Calculated properties

gaseous Os(OH)4⁺, doublet, cation of: tetrahydroxoosmium
functional: ωB97X-D3(BJ)
Hirshfeld atomic charge of Os: 0.88 e
lowest net charge (Hirshfeld) on an individual hydroxido ligand: 0.00 e
maximum Hirshfeld charge among the hydroxo ligands: 0.05 e
spin population (Hirshfeld) of the osmium atom: 0.66
minimum Hirshfeld Nα − Nβ for one hydroxo ligand: -0.01
highest net Hirshfeld spin carried by any one hydroxo (OH) group: 0.22

gaseous OsO3F2⁻, doublet, anion of: difluorotrioxoosmium
functional: ωB97X-D3(BJ)
Hirshfeld atomic charge of Os: 0.70 e
min. signed Hirshfeld charge on one O atom: -0.36 e
most positive Hirshfeld charge on a single O atom: -0.33 e
Hirshfeld partial charge on each fluorine atom: -0.33 e
spin population (Hirshfeld) of the osmium atom: 0.49
minimum Hirshfeld atomic spin population ρs(O): -0.15

gaseous OsOF4⁻, doublet, anion of: tetrafluorooxoosmium
functional: ωB97X-D3(BJ)
Hirshfeld atomic charge of Os: 0.57 e
Hirshfeld atomic charge of O: -0.30 e
min. signed Hirshfeld charge on one F atom: -0.37 e
most positive Hirshfeld charge on a single F atom: -0.26 e
spin population (Hirshfeld) of the osmium atom: 0.64
spin population (Hirshfeld) of the oxygen atom: 0.27

gaseous OsO3F⁻, singlet, anion of: fluorotrioxoosmium
functional: ωB97X-D3(BJ)
Hirshfeld atomic charge of Os: 0.51 e
min. signed Hirshfeld charge on one O atom: -0.39 e
most positive Hirshfeld charge on a single O atom: -0.37 e
Hirshfeld atomic charge of F: -0.36 e